First-principles data

- CrMgF5 (Immm): hybrid DFT (HSE06) maximum magnitude of the atomic-sphere moment μ(Cr) 2.37 Bohr magnetons
- GaBa6N (R-3): DFT (r2SCAN) formation energy -0.25 eV per atom
- Zn11MgSc (C2/m): DFT (r2SCAN) average Bader volume per Sc atom 13.1 Å^3, average Bader volume per Mg atom 5.5 Å^3, average Bader volume per Zn atom 16.3 Å^3
- stishovite (SiO2): DFT (r2SCAN) hydrostatic pressure coefficient of the energy gap 52.5 meV/GPa, theoretical hydrostatic deformation potential of the gap (dE_g/dlnV) -15.9 eV, theoretical slope of the minimum direct gap vs. ln(V/V_0) -15.9 eV, B 303 GPa [expt.: bulk modulus 298 GPa (stishovite, isothermal, Birch-Murnaghan fit with K' = 0.7, static compression X-ray diffraction)]